Simulation summary

* LaAgOTe (P4/nmm): r2SCAN+rVV10 bulk modulus B0 71 GPa
* Sr₇Mn₆O₁₉ (C2/m, no. 12): r2SCAN bulk modulus B0 119 GPa
* LaNiTeO6 (C2): r2SCAN bulk modulus B0 144 GPa
* Gd2SnSe5 (Pbam): r2SCAN bulk modulus B0 69 GPa
* Pd₄AuCd₃ (Pmmm, no. 47): r2SCAN bulk modulus B0 137 GPa
* Mn₃As₂ (C2/m, no. 12): r2SCAN bulk modulus B0 66 GPa
* SrNi₂Ga₅ (Immm, no. 71): r2SCAN bulk modulus B0 80 GPa
* Ti₆C₂N (P4₂/mnm, no. 136): r2SCAN bulk modulus B0 202 GPa
* SrLaMnTaO6 (P21): r2SCAN bulk modulus B0 148 GPa
* Sr2Rh3Sn (R-3m): r2SCAN bulk modulus B0 100 GPa
* MgAl₁₀O₁₆ (R3m, no. 160): r2SCAN bulk modulus B0 210 GPa
* Pd₄CuSb (Cmmm, no. 65): r2SCAN bulk modulus B0 159 GPa
* Ca₂Si (Fm-3m, no. 225): r2SCAN bulk modulus B0 39 GPa
* CaIn₂ (P6₃/mmc, no. 194): r2SCAN+rVV10 bulk modulus B0 48 GPa
* Sc₃SbTe₂ (Immm, no. 71): r2SCAN bulk modulus B0 67 GPa
* BaIr₂Zn₂ (I4/mmm, no. 139): r2SCAN bulk modulus B0 104 GPa
* AgAlSiSe₄ (I-4, no. 82): r2SCAN+rVV10 bulk modulus B0 39 GPa
* LuSc₂ (Cmcm, no. 63): r2SCAN+rVV10 bulk modulus B0 55 GPa
* Ag2WSe4 (I-42m): r2SCAN+rVV10 bulk modulus B0 24 GPa
* La₈MgHf₁₅Ir₁₆ (P-4m2, no. 115): r2SCAN bulk modulus B0 133 GPa
* Ta₁₁InSi₂₄ (C2, no. 5): r2SCAN bulk modulus B0 182 GPa
* Zn₂SiS₄ (I-42m, no. 121): r2SCAN+rVV10 bulk modulus B0 54 GPa
* BaAg3Te3 (P63/m): r2SCAN bulk modulus B0 23 GPa
* Sc₂SiTe (I4₁/amd, no. 141): r2SCAN bulk modulus B0 71 GPa